Calculated properties

LC-ωPBE-D3(BJ)/SMD//B3LYP-D4 run on Si–Si bond rupture in aqueous medium with HF2⁻ as the etching species (silicon represented by the cluster Si(SiH3)F2–SiH3), extra explicit waters: 3, etchant: 1 M, mechanism: associative (remark: this method missed its lab check; in ωB97M-V/SMD it lies below a neighboring minimum, so is no barrier from that side) finished: G(TS4) − G(separated reactants) at 25 °C (TS4 involving 2 H transfers) = 42.2 kJ/mol
ωB97M-V/C-PCM//B3LYP-D4 run on the aqueous cleavage of the Ge-O bond of GeCl3-OGeH3 (a cluster model of GeO2) by HF2⁻, 3 further explicit waters, etchant at 1 mol/L, associative path (remark: this method missed its lab check) finished: ΔG_TS4 relative to the sum of the isolated reactants (Ge-O scission, T = 25 °C) = 11.7 kJ/mol, product-complex free energy at 25 °C, referenced to the free reactants = -36.3 kJ/mol
ωB97M-V/SMD//B3LYP-D4 run on the aqueous cleavage of the Si-O bond of Si(OH)3-OAl(OH)2(H2O) (a cluster model of a silicate of Al) by HF, 3 further explicit waters, etchant at 1 mol/L, associative path (remark: this method missed its lab check; includes the metal's uptake of water; the metal may hold too few waters; forms with a further bridge, which can be much lower, were left out) finished: G(TS4) − G(separated reactants) at 25 °C (TS4 involving 2 H transfers) = 23.4 kJ/mol, Gibbs free energy of the fourth intermediate (adduct) relative to the separated reactants at 25 °C = 5.7 kJ/mol, relative free energy ΔG of the Si–O bond-breaking transition state TS5 at 25 °C (separated reactants taken as zero) = 12.8 kJ/mol, product-complex free energy at 25 °C, referenced to the free reactants = -6.6 kJ/mol
LC-ωPBE-D3(BJ)/SMD//B3LYP-D4 run on the aqueous cleavage of the Si-O bond of SiF3-OSiH3 (a cluster model of SiO2) by OH⁻, 3 further explicit waters, etchant at 1 mol/L, associative path (remark: this method missed its lab check) finished: ΔG_TS4 relative to the sum of the isolated reactants (Si-O scission, T = 25 °C) = -23.9 kJ/mol, product-complex free energy at 25 °C, referenced to the free reactants = -63.9 kJ/mol